Formula & Functional & Remark & Result \\
\hline
Chevrel-phase Mo$_3$Te$_4$(10$\bar{1}$1) surface & RPBE & relaxed again to a volume 8% larger than its try's & adsorption energy of CO by RPBE -1.33 eV; adsorption energy of COOH by RPBE -0.01 eV; adsorption energy of CO less that of COOH by RPBE -1.32 eV \\
Zr$_2$AlN MAX phase(10$\bar{1}$0) surface & RPBE & - & adsorption energy of CO by RPBE -1.45 eV \\